GGA-PBEsol predicts that Sr2CuIrO6 (I4/m) has a formation energy of -1.67 eV per atom.
HSE06 gives Li₆NI₂Br (I4/m, #87) a calculated least direct gap of 3.67 eV.
HSE06 predicts that lutetium aluminum oxide (Lu₃AlO₆) (Cmc2₁, #36) has a calculated least direct gap of 5.85 eV, a density of 8.67 g/cm³ and an energy above competing phases of 32 meV/atom.
GGA-PBE predicts that potassium vanadium oxide (KVO₂) (I-42d, #122) has a density of 3.15 g/cm³, a cohesive energy of 5.07 eV/atom and a states at Fermi level of 0.23 per eV per atom.
r2SCAN+rVV10 gives magnesium carbide (Mg₂C₃) (Fdd2, #43) a volume of 12.2 Å³ per atom.
GGA-PBE gives cesium silver niobium selenide (Cs₂AgNbSe₄) (Fddd, #70) a magnetic moment of 0.00 μB per atom.
PBE+D3 gives Si₂N₂H₃Cl₁₃ (P1, #1) a formation energy of -0.71 eV per atom.
r²SCAN gives MnZnGa intermetallic (I4mm, #107) a largest atomic moment of 3.54 μB, a magnetisation of 0.00 T, a size of the spin polarisation at Fermi level of 0.0 % and a lead of parallel spins over the best other order of -16 meV per magnetic atom.
r2SCAN+U predicts that CrSbO3 (Pnma) has a magnetic moment of 0.00 μB per atom.
r²SCAN predicts that Cs₅CoCl₄F₄ (Cmmm, #65) has a volume of 29.5 Å³ per atom.
r²SCAN predicts that thallium tin arsenide (TlSnAs₂) (P3m1, #156) has a density of 6.94 g/cm³, a cohesive energy of 2.69 eV/atom and a states at Fermi level of 0.424 per eV per atom.
r²SCAN gives potassium lead oxide (K₂PbO₃) (Pnma, #62) a formation energy of -1.38 eV per atom.